DFT results

BaSrMgPd [#160], neutral interstitial H atom, 28-atom supercell by vdW-DF3-opt1 => DOS within ~0.4 eV of EF 0.722 states/eV per atom